Within DFT (PBE), Mg2TiGeO6 (R3) is found to have an E_form of -2.6 eV atom⁻¹.

Within MACE-MPA-0 (machine-learned potential), Co3PdTe4 (P2/m) is found to have an E_form of -0.1 eV atom⁻¹.